Calculated properties

Crystal, Space group, Functional, Remark, Result
BaBTe3, "P1, triclinic", AM05, -, harmonic mean of the directional hole effective masses 1.282 m_e
MgCu2SnTe3Se, "Cm, monoclinic", SCAN, doubtful: the gap is so narrow that the bands may be inverted, harmonic mean of the directional hole effective masses 0.296 m_e
Al4TiSnO10, "Amm2, orthorhombic", r2SCAN+D3(BJ)-ATM, doubtful, harmonic mean of the directional hole effective masses 1.399 m_e
CsNaS, "P-6m2, hexagonal", vdW-DF-cx, -, harmonic mean of the directional hole effective masses 0.760 m_e
strontium gallium sulfide, "I422, tetragonal", r2SCAN, -, harmonic mean of the directional hole effective masses 0.867 m_e
In4Te2SeS, R3m, r2SCAN+D3(BJ), -, harmonic mean of the directional hole effective masses 0.187 m_e
AgBiSBr2, "Cmcm, orthorhombic", LDA, -, harmonic mean of the directional hole effective masses 0.633 m_e
Hg3As2BrCl, "P1, triclinic", r2SCAN+D3(BJ), -, harmonic mean of the directional hole effective masses 0.288 m_e; maximum zone-centre phonon frequency ω_max of the modelled cell 262.4 1/cm; ΔE_mix vs. P-1 Hg3As2Cl2 and P-1 Hg3As2Br2 1.596 meV/atom
K2AuLiS2, "C2/m, monoclinic", r2SCAN+D3(BJ), -, harmonic mean of the directional hole effective masses 1.419 m_e
RaIn2Br6, R3, MS1, doubtful, harmonic mean of the directional hole effective masses 2.890 m_e
Pb2SrHf2O7, "I4/mmm, tetragonal", HLE16, -, harmonic mean of the directional hole effective masses 1.373 m_e
TiAs2O6H2, P-3, r2SCAN+D3(BJ), -, harmonic mean of the directional hole effective masses 1.129 m_e; arithmetic mean of the Voigt and Reuss shear moduli 32.63 GPa; polycrystalline Young's modulus (Hill) 74.78 GPa; elastic modulus C11 113.5 GPa; elastic modulus C12 -4.81 GPa
Sb2S2Te, R-3m, r2SCAN+D3(BJ), -, harmonic mean of the directional hole effective masses 0.411 m_e
K2Na2PbO4, C2/m, LDA, doubtful, harmonic mean of the directional hole effective masses 1.369 m_e
K2Ca2BiAs, P4mm, PBEsol, doubtful, harmonic mean of the directional hole effective masses 1.817 m_e
Be2Sn2P3As, C2, mBJ, -, harmonic mean of the directional hole effective masses 0.275 m_e
Ba2LaBiO6, "R-3, rhombohedral", HSE06, doubtful, harmonic mean of the directional hole effective masses 1.094 m_e
BaPdBi2O6, "R3, rhombohedral", BEEF-vdW, -, harmonic mean of the directional hole effective masses 1.238 m_e
MgHgSn2As2P2, C2, r2SCAN, -, harmonic mean of the directional hole effective masses 0.133 m_e; maximum zone-centre phonon frequency ω_max of the modelled cell 344.9 1/cm; ΔE_mix vs. I-4 MgHgSn2As4 and I-4 MgHgSn2P4 3.307 meV/atom
CsSrH2F, P4/mmm, SOGGA, doubtful, harmonic mean of the directional hole effective masses 0.640 m_e
Rb3KPo2, "P-4m2, tetragonal", PBEsol, -, harmonic mean of the directional hole effective masses 2.075 m_e; arithmetic mean of the Voigt and Reuss shear moduli 5.24 GPa; polycrystalline Young's modulus (Hill) 13.69 GPa; maximum zone-centre phonon frequency ω_max of the modelled cell 101.3 1/cm; ΔE_mix vs. Fm-3m K2Po and Fm-3m Rb2Po 3.552 meV/atom; Poisson's ratio νH in the Hill approximation 0.306
FrRuCl4F2, P-1, PBEsol, not the ground state; doubtful: the gap is so narrow that the bands may be inverted, harmonic mean of the directional hole effective masses 4.053 m_e
Ca2AlGaSb2O10, "C2, monoclinic", PBEsol, -, harmonic mean of the directional hole effective masses 2.114 m_e
SrSnSe2, "Cm, monoclinic", LAK, -, harmonic mean of the directional hole effective masses 0.217 m_e
Na3IF2, "P-3m1, trigonal", SOGGA11, -, harmonic mean of the directional hole effective masses 0.580 m_e; arithmetic mean of the Voigt and Reuss shear moduli 12.59 GPa; polycrystalline Young's modulus (Hill) 31.70 GPa; elastic modulus C11 37.98 GPa; elastic modulus C12 13.89 GPa
lithium hexachlorozirconate, "R-3, rhombohedral", r2SCAN+D3(BJ), -, harmonic mean of the directional hole effective masses 1.491 m_e
B2Ga2Al3As7, "R3m, rhombohedral", PBEsol, doubtful: the gap is so narrow that the bands may be inverted, harmonic mean of the directional hole effective masses 0.132 m_e
MgHgZn2S4, "P3m1, trigonal", r2SCAN, -, harmonic mean of the directional hole effective masses 0.506 m_e
NaSnAs, "P3m1, trigonal", vdW-DF, -, harmonic mean of the directional hole effective masses 0.348 m_e
InGa3Al2N6, P3m1, OFR2, -, harmonic mean of the directional hole effective masses 0.627 m_e
FrMnBr2Cl, "Cmcm, orthorhombic", MGGAC, not the ground state; doubtful, harmonic mean of the directional hole effective masses 1.526 m_e
CsHS3, "P2_1, monoclinic", r2SCAN+SOC, doubtful, harmonic mean of the directional hole effective masses 2.870 m_e